DFT results

According to DFT-r2SCAN, the (111) surface plane of orthorhombic niobium beryllium boride (Nb3Be2B4) in No. 65 has a vacuum work function of 4.37 eV.
At the DFT-r2SCAN level, the (110) surface of Hf4TaRu5 in P4/mmm shows a vacuum work function of 4.46 eV.
At the r²SCAN+rVV10 level, the (201) surface plane of monoclinic niobium chromium carbide (Nb2Cr2C3) in No. 12 shows a vacuum work function of 3.94 eV.
According to DFT-r2SCAN, the tetragonal intermetallic MgAu2 (112) surface in No. 139 has a vacuum work function of 4.20 eV.
According to DFT-r2SCAN, the monoclinic ordered NiGe0.75Si0.25 (210) surface in No. 11 (no spin) has a vacuum work function of 5.01 eV.
According to r²SCAN+rVV10, the (111) surface of cubic Laves phase LaAl2 in Fd-3m has a vacuum work function of 2.76 eV.
At the DFT-r2SCAN level, the hexagonal intermetallic CaNd5In3 (10-10) surface in No. 189 shows a vacuum work function of 3.43 eV.
At the r²SCAN+rVV10 level, the (130) surface plane of orthorhombic yttrium iridium oxide (Y3IrO) in No. 63 shows a vacuum work function of 3.39 eV.
At the DFT-r2SCAN level, the hexagonal intermetallic ThCd3 (21-30) surface in No. 194 shows a vacuum work function of 4.03 eV.
At the DFT-r2SCAN level, the orthorhombic Er3Sb2Se (103) surface in No. 71 shows a vacuum work function of 3.29 eV.
According to DFT-r2SCAN, the monoclinic intermetallic Mg3AuGa3 (111) surface in No. 12 has a vacuum work function of 3.71 eV.
According to DFT-r2SCAN, the (130) surface plane of orthorhombic yttrium cadmium nitride (Y3CdN) in No. 74 has a vacuum work function of 2.92 eV.